Calculated properties

formula, space group, case, theory, remark, enthalpy of formation [eV per atom], expt.
RhPSe, P213, -, AM05, doubtful: it includes the strain energy of another functional's geometry, -0.70, -
Zn2Ca3Ge4, C2/m, -, WC, doubtful: it includes the strain energy of another functional's geometry, -0.55, -
AlAgMg2S4, I-42m, -, PBEsol+D3(BJ), doubtful: it includes the strain energy of another functional's geometry, -1.16, -
Cu2P, P4/nmm, -, mBEEF, doubtful: it includes the strain energy of another functional's geometry, 0.04, -
IrNaRb2Cl6, P-3m1, -, PET-OMAD-S+D3(BJ) (machine-learned potential), -, -1.50, -
Ni2CoMn, P4/mmm, -, vdW-DF2, doubtful: it includes the strain energy of another functional's geometry, 0.06, -
tetragonal diiron boride, I4/mcm, -, MACE-MPA-0 (machine-learned potential), -, -0.30, "formation enthalpy = -17 kcal/mol, or -0.246 eV/atom (298 K)"
Ba2SiSeS4, Cm, -, DFT (PBEsol), -, -1.35, -
Al2Ga2Pt3IrZr4, Imm2, -, r2SCAN meta-GGA, -, -0.98, -
Mo8V, I4/mmm, -, SevenNet-0 (machine-learned potential), -, -0.04, -
TiRhP, P-62m, -, HSE06 hybrid DFT, doubtful: it includes the strain energy of another functional's geometry, -1.32, -
CrTi2Zr2N5, I4mm, -, PET-OMat-S (machine-learned potential), not the ground state, -1.47, -
BiRhCa, Pnma, -, HSE06 hybrid DFT, doubtful: it includes the strain energy of another functional's geometry, -0.71, -
La6P5S, C2/m, -, r2SCAN meta-GGA, -, -1.98, -
Rh2AgSn4, R-3m, -, PET-MAD-S 1.6 (machine-learned potential), -, -0.30, -
ZnRu6Hf, P-6m2, -, r2SCAN meta-GGA, -, 0.02, -
Cr3TiTa2P3, Amm2, -, rMS-RPBEl, -, -0.75, -
Rb2Pt3S4, Fmmm, -, optPBE-vdW, doubtful: it includes the strain energy of another functional's geometry, -0.82, -
Al5Co2, P6_3/mmc, -, PET-OMat-S (machine-learned potential), -, -0.45, formation enthalpy = -70 kcal/mol (298 K)
TaTi, Cmmm, -, HSE06 hybrid DFT, doubtful: it includes the strain energy of another functional's geometry, 0.12, -
AlIr2TaSr, I-4m2, -, r2SCAN meta-GGA, -, -0.68, -
cadmium polonide (CdPo), F-43m, -, r2SCAN meta-GGA, -, -0.37, -
CuTiGeSi, P4/nmm, -, r²SCAN+SOC, doubtful: it includes the strain energy of another functional's geometry, -0.39, -
AlLa2Mg, Fm-3m, -, DFT (PBEsol), -, -0.23, -
AlAu3Pd, C2/m, -, r²SCAN+D3(BJ)-ATM, doubtful: it includes the strain energy of another functional's geometry, -0.33, -
Pb2CaBr6, C2/m, "isolated sheet, 1 layer", MS1, doubtful: it includes the strain energy of another functional's geometry, -1.38, -
Ti2Hf2N, Cmmm, -, HSE06 hybrid DFT, doubtful: it includes the strain energy of another functional's geometry, -0.79, -
Co3Ni4Cu, P4mm, -, DFT (PBEsol), -, 0.03, -
Ti10TaNb, C2/m, -, vdW-DF2, -, 0.07, -
Hf4NbN5, I4/m, -, HSE06 hybrid DFT, doubtful: it includes the strain energy of another functional's geometry, -1.65, -
Mg3Cd3La8Ge2, I4/mmm, -, r2SCAN meta-GGA, -, -0.41, -
La3NTe3, C2/m, -, r2SCAN meta-GGA, -, -1.88, -